Calculated properties

According to r2SCAN+rVV10, a 2D sheet of hexagonal PbAt2 (P63mc) (2 layers) has a mean distance to the nearest neighbour of 3.313 Å, a height between the outermost atoms of 11.24 Å and a mean spacing of the layers of 7.288 Å. According to DFT (r2SCAN), a monoclinic ZnInScSe3(010) slab (P21/m) (7.7 Å film) has a mean distance to the nearest neighbour of 2.535 Å, a distance between the film's outermost nuclei of 6.594 Å and a shortest distance between two atoms of 2.313 Å. At the DFT (r2SCAN) level, a tetragonal Zn2BaSi2(100) slab (I4/mmm) (4.4 Å film) shows a mean distance to the nearest neighbour of 2.615 Å, a distance between the film's outermost nuclei of 2.807 Å and a shortest distance between two atoms of 2.373 Å. According to DFT (PBEsol), the (11-20) surface of CoNiCu4 (P3m1) (3.7 Å film) has a mean distance to the nearest neighbour of 2.378 Å, a distance between the film's outermost nuclei of 2.420 Å and a shortest distance between two atoms of 2.155 Å. According to DFT (PBEsol), the (110) surface of Ni2Cu (C2/c) (10.7 Å film) has a mean distance to the nearest neighbour of 2.408 Å, a distance between the film's outermost nuclei of 9.864 Å and a shortest distance between two atoms of 2.374 Å. At the DFT (r2SCAN) level, the (001) surface of VRh (P2/m) (13.0 Å film) shows a mean distance to the nearest neighbour of 2.547 Å, a distance between the film's outermost nuclei of 10.82 Å and a shortest distance between two atoms of 2.519 Å. At the hybrid DFT (HSE06) level, the (110) surface of BaAg2SiSe2Te2 (Fmm2) (3.6 Å film) shows a mean distance to the nearest neighbour of 2.570 Å, a distance between the film's outermost nuclei of 2.864 Å and a shortest distance between two atoms of 2.310 Å. At the hybrid DFT (HSE06) level, a trigonal ordered Ga0.5Al0.5P0.5As0.5(11-20) slab (P3m1) (5.9 Å film) shows a mean distance to the nearest neighbour of 2.357 Å, a distance between the film's outermost nuclei of 4.447 Å and a shortest distance between two atoms of 2.302 Å. According to DFT (r2SCAN), a trigonal AlPd3Sc2(10-10) slab (P-3m1) (7.8 Å film) has a mean distance to the nearest neighbour of 2.631 Å, a distance between the film's outermost nuclei of 6.578 Å and a shortest distance between two atoms of 2.546 Å. At the hybrid DFT (HSE06) level, an α-UO3(10-10) slab (P-3m1) (9.8 Å film) shows a mean distance to the nearest neighbour of 2.111 Å, a distance between the film's outermost nuclei of 8.661 Å and a shortest distance between two atoms of 2.030 Å. At the DFT (PBEsol) level, a monoclinic TlMgCsTe2(010) slab (C2/m) (7.0 Å film) shows a mean distance to the nearest neighbour of 3.000 Å, a distance between the film's outermost nuclei of 5.488 Å and a shortest distance between two atoms of 2.729 Å. According to DFT (r2SCAN), a tetragonal GaRuSr(101) slab (P4/nmm) (7.5 Å film) has a mean distance to the nearest neighbour of 2.619 Å, a distance between the film's outermost nuclei of 6.600 Å and a shortest distance between two atoms of 2.436 Å. According to DFT (r2SCAN), a cubic Al12V(001) slab (Im-3) (3.8 Å film) has a mean distance to the nearest neighbour of 2.670 Å, a distance between the film's outermost nuclei of 2.761 Å and a shortest distance between two atoms of 2.660 Å. According to DFT (PBEsol), the (001) surface of bct Sn (I4/mmm) (6.7 Å film) has a mean distance to the nearest neighbour of 3.038 Å, a distance between the film's outermost nuclei of 4.341 Å and a shortest distance between two atoms of 3.038 Å. According to hybrid DFT (HSE06), a tetragonal TaZrAlO6(100) slab (P42nm) (4.7 Å film) has a mean distance to the nearest neighbour of 1.849 Å, a distance between the film's outermost nuclei of 4.476 Å and a shortest distance between two atoms of 1.795 Å. At the DFT (r2SCAN) level, a monoclinic In2Zn4Zr3(110) slab (C2/m) (7.9 Å film) shows a mean distance to the nearest neighbour of 2.678 Å, a distance between the film's outermost nuclei of 6.869 Å and a shortest distance between two atoms of 2.472 Å.